Simulation summary

Q: What does r2SCAN ΔSCF on r2SCAN+rVV10 geometries give for a Cl atom (bonded to Ta; Cl-Ta 2.35 Å) of intact adsorbed TaCl5 on clean NiSi(010) (Pnma setting, b the shortest axis) (areal coverage of 0.89 per square nanometer) (remark: not checked against measurements; the thin slab distorts; the surface is metastable, as it has a lower form; at best metastable, as a reacted form is lower)?
A: The initial-state part of the Cl 2p3/2 shift (relative to Cl bonded to Ta in gaseous TaCl5, a mean over 5 such atoms, after adding the adsorbate-free surface's work function) is -1.05 eV.

Q: What does r2SCAN+rVV10 give for one HF molecule in a-SiOₓ (x = 1.75, Si40O70 model) (at rest in the lowest-energy site of one cell, centered 2.74 Å from the nearest atom of the pristine glass, shortest contact H–O 1.77 Å) (remark: the glass is a bond-switching model)?
A: The highest harmonic eigenfrequency of the guest with the glass immobilised is 3610 cm^-1, the ω_harm of the guest (2nd highest mode, fixed host) is 730 cm^-1, the 3rd highest harmonic eigenfrequency of the guest with the glass immobilised is 560 cm^-1, the harmonic vibrational frequency of the guest's 4th highest mode with the glass atoms frozen is 180 cm^-1, the harmonic vibrational frequency of the guest's 5th highest mode with the glass atoms frozen is 120 cm^-1 and the harmonic vibrational frequency of the guest's 6th highest mode with the glass atoms frozen is 70 cm^-1.